First-principles data

## monoclinic HfO2 (space group P21/c), Ba on Hf's site next to interstitial F, charge 0, spin 1/2, about C1 symmetry, nucleus: O with 1 O at 1.45 Å, 2 Hf at 2.09 to 2.77 Å and 1 Ba at 2.70 Å, part of the defect, 4.78 Å from the atom with the most spin
HSE06 hybrid DFT results
remark: a lower, rearranged state exists
principal component of A(¹⁷O) with the smallest absolute value: -0.26 MHz
principal component of A(¹⁷O) with the second-largest magnitude: -0.36 MHz
¹⁷O A-tensor eigenvalue of largest magnitude: -1.77 MHz
core spin-polarisation contribution to A_iso(¹⁷O): 0.35 MHz